First-principles data

Task: estimate the DFT-PBEsol result for interstitial C at the asymmetric 86° grain boundary (8 -9 1 5)/(4 -3 -1 -15) in hcp Ru (site ranked 8 of 84 from the most stable by a learned potential, 0.97 solute atoms per nm²) (remark: not checked against measurements).
Answer: segregation energy from its most stable site in bulk Ru (negative if bound) -1.12 eV

Task: estimate the ωB97M-V//ωB97X-D3(BJ) result for dissociative electron attachment to gas-phase Hf(SiH3)Cl3 yielding Cl⁻ and Hf(SiH3)Cl2 (remark: not checked against measurements).
Answer: thermochemical threshold energy at 0 K 1.85 eV

Q: What does ωB97X-D3(BJ) give for the gas-phase reaction Zr(N(CH3)2)4 + Si(NH2)4 → Zr(NHSi(NH2)3)(N(CH3)2)3 + HN(CH3)2 (second reactant: a molecular model of an amino group; surface modeled: silicon nitride) (remark: the new group bends back onto the metal, which a surface may not allow)?
A: The Zr-N distance (new bond in the first product) is 2.11 Å, the Zr-N Mayer bond order (new bond in the first product) is 0.81 and the Hirshfeld charge on the Zr in the first product is 0.66 e.

Q: What does rev-vdW-DF2 give for the reaction Ti(CH3CH(CH3)O)2* → Ti(CH3CH(CH3)O)* + CH3CH(CH3)O* on Si-terminated C49-TiSi2(021) (axes a < c < b) (remark: this method missed its lab check; the surface itself rearranges)?
A: The activation barrier from the adsorbed reactant is 0.53 eV.

Q: What does hybrid DFT (HSE06) give for La on Al's site in a stack of amorphous Al2O3 between Mo(110) electrodes with 6.2 more O per nm² (5.5 Å from the electrode's outer plane at interface 1, in the amorphous Al2O3, at a site bonded to 5 O, 8.9×10¹³ per cm²) (remark: one site in one model; the defect moves or rebonds away from this site; includes a wider rearrangement of the stack; a hybrid's energy for a metal is a doubtful reference; not checked against measurements)?
A: The formation energy at the electrode's Fermi level (against double hcp La and fcc Al) is -0.49 eV.

Task: estimate the optB88-vdW//rev-vdW-DF2 result for the reaction Si2H6* → SiH3SiH2* + H* on W(110) (remark: the same calculation in rev-vdW-DF2 missed its lab check; an adsorbate has partly split; it probably has a faster way to split; further bonds break past the saddle).
Answer: activation barrier from the adsorbed reactant 0.03 eV

Task: estimate the PBEsol ΔSCF on r²SCAN+rVV10 geometries result for a C atom (in a molecule with no bond to the surface; bonded to 3 H and N; one of 10 alike) of intact adsorbed Ta(NMe2)5 on amorphous SiO2 with 4.1 OH per nm² (coverage 0.69 per nm²) (remark: its lab check passed, but had no case like this; one small patch, and a learned potential made the glass; the surface is metastable, as it has a lower form; at best metastable, as a reacted form is lower).
Answer: core-level C 1s binding energy (from the vacuum level of the adsorbate-free surface, calibrated to one measured line) 290.49 eV

Task: estimate the r²SCAN+rVV10 result for the reaction MoCl5 → MoCl5* (between the inhibitors) at a full inhibitor layer of butanal (bound by butanal → C4H7O* + ½ H2; 5.9 per nm²) on clean (110) facet of Mo (cell footprint 1.54 nm²) (remark: not checked against measurements; the inhibitors move aside, over an unknown barrier; the top may be a constrained point on the way into the layer).
Answer: transition-state energy (relative to the separated reactants) -0.64 eV

Q: What does ωB97M-V/SMD//B3LYP-D4 with no outer waters give for aqueous [Ru(C6H5O)(H2O)5]²⁺ (octahedral, doublet, ligand bound by 1 phenolic O; ligand, in any protonation state: phenolate)?
A: The HOMO energy is -8.736 eV, the LUMO energy (may be a diffuse state) is -1.096 eV, the continuum solvation energy is -914.2 kJ/mol and the dipole moment (about the center of mass) is 16.23 D.

Task: estimate the ωB97M-V//ωB97X-D3(BJ) result for the gas-phase dissociative electron attachment e⁻ + PbMe4 → PbMe3 + CH3⁻ (remark: not checked against measurements).
Answer: thermochemical threshold energy at 0 K 2.42 eV

Task: estimate the r²SCAN+rVV10 result for ZrO2 in the polar orthorhombic Pca2_1 phase ((111)-oriented film at 0% biaxial strain, lowest unconstrained polarization-switching path found for 32 formula units) (remark: not checked against measurements).
Answer: switching barrier 42.4 meV per formula unit

Task: estimate the DFT (LDA) result for polar orthorhombic (Pca21) Hf0.5Zr0.5O2 with Sc on 12.5% of the cation sites and compensating vacancies on 3.12% of the O sites (stress-free, one quasi-random Hf14Zr14Sc4O62 cell, uniform polarization reversal through the tetragonal structure) (remark: not checked against measurements).
Answer: switching barrier 20.0 meV per formula unit, energy of the reversed state relative to the start, with the dopants left in place 8.9 meV per formula unit and spontaneous polarization (half the charge switched along c) 41.6 μC/cm²

Task: estimate the a collision-limit estimate on CCSD(T)//PBE0-D3(BJ) result for the gas-phase reaction SBr → S + Br (remark: not checked against measurements).
Answer: log10 of an upper bound on the high-pressure rate constant in s⁻¹ (200 °C) -10.3, log10 of an upper bound on the high-pressure rate constant in s⁻¹ (300 °C) -5.9 and log10 of an upper bound on the high-pressure rate constant in s⁻¹ (400 °C) -2.8

Task: estimate the binary-encounter-Bethe (BEB) theory on Hartree-Fock orbitals with an ωB97M-V threshold result for gaseous NFCl (name: chlorofluoronitrogen) (remark: not checked against measurements).
Answer: peak total electron-impact ionization cross section 5.29 Å² and electron energy at the peak of the ionization cross section 92 eV

Task: estimate the ωB97M-V/SMD//B3LYP-D4 result for the second transition state in the aqueous cleavage of the Si-O bond of Si(OH)3-OH by H2SO4 (3 further explicit waters, etchant at 1 mol/L, its parts already together, associative path; at this point: Si-O breaks).
Answer: Si-O Wiberg bond order (bond to the leaving group) 0.16, intrinsic atomic orbital charge on the central Si 1.91 e and intrinsic atomic orbital charge on the leaving O -0.75 e

Q: What does DFT-PBEsol give for anatase TiO2 co-doped with 2 Ga substituting for Ti and 2 interstitial H per 8 formula units (stress-free P21 structure, lowest-energy arrangement identified, parent anatase axes, a ≤ b) (remark: not checked against measurements; includes local shifts around the defects)?
A: The mean polar displacement of Ti along a is 0.020 Å, the mean polar displacement of Ti along b is 0.020 Å, the mean polar displacement of Ti along c is 0.000 Å and the ionic polarization from formal charges is 2.4 μC/cm².

Q: What does DFT-PBEsol give for Ru on Si's site in CoSi2 [Fm-3m] (remark: not checked against measurements)?
A: The formation energy relative to that of Ru's most stable site (extreme Co-rich limit, where a native defect costs no energy) is 1.15 eV, the formation energy relative to that of Ru's most stable site (extreme Si-rich limit, where a native defect costs no energy) is 1.84 eV and the formation energy relative to that of Ru's most stable site (chemical potentials midway between their two extremes) is 1.36 eV.

Q: What does HISS give for N on O's site in amorphous Ga-Zn oxide (Ga:Zn = 1:1) (at an O site originally bonded to Ga at 1.88 Å, Ga at 1.88 Å, Ga at 1.97 Å) (remark: a learned potential made the glass; not checked against measurements, and a related check on crystals missed; a single hole may be bound too weakly; one site in one model)?
A: The effective correlation energy U is 0.62 eV.

Q: What does HSE06 on r²SCAN geometries give for In interstitial in a-Si4O5N2 (averaged over cells with only the lowest-energy site of each counted) (remark: not checked against measurements; a learned potential made the glass)?
A: The transition level above valence band (+3/+2) is 0.05 eV and the transition level above valence band (+2/+1) is 0.60 eV.

Task: estimate the LC-ωPBE-D3(BJ)/SMD//B3LYP-D4 result for the aqueous oxidation of the Ge-H bond of Ge(GeH3)F2-H (a cluster model of germanium) by H2O2 (3 further explicit waters, etchant at 1 mol/L, multistep oxidation) (remark: this method missed its lab check).
Answer: Gibbs energy of the reactant complex relative to the separated reactants (25 °C) 28.8 kJ/mol, Gibbs energy of the intermediate relative to the separated reactants (adduct, 25 °C) 49.3 kJ/mol, Gibbs energy of the second transition state relative to the separated reactants (H-O forms, Ge-H breaks and O-O breaks, 25 °C) 155.4 kJ/mol and Gibbs energy of the product complex relative to the separated reactants (25 °C) -365.0 kJ/mol

Q: What does RPBE//rev-vdW-DF2 give for CH4(ads) → CH3(ads) + H(ads) on Si-terminated PtSi(011) (axes b < a < c)?
A: The activation barrier from the adsorbed reactant is 1.44 eV and the energy of the transition state relative to the gas-phase reactant is 1.51 eV.

Q: What does r²SCAN on r²SCAN+rVV10 geometries give for a C atom (bonded to 3 H and C) of intact adsorbed EtOH on TaN(100) (cubic, clean, distorted) (areal coverage of 0.65 per square nanometer) (remark: the thin slab distorts; the surface is metastable, as it has a lower form; the hole is probably overscreened in this small cell)?
A: The Bader charge of C (with the core hole, counting its charge) is -1.13 e and the adsorbate's gain of Bader electrons with the core hole (which overstates the charge transfer) is 0.49.

Q: What does HSE06-D3//r²SCAN+rVV10 give for RuCp2 adsorbed on Si(100)-(2×1), with one F on each dimer atom (molecular adsorption, coverage 0.85 nm⁻²) (remark: not checked against measurements; the gap nearly closes, so it's sensitive to the cell and method)?
A: The adsorption energy (negative if bound) is -0.38 eV.

Q: What does PBE0-D3(BJ) give for gaseous PhMe?
A: The shortest C-H distance is 1.080 Å, the longest C-H distance is 1.09 Å, the shortest C-C distance is 1.390 Å and the longest C-C distance is 1.50 Å.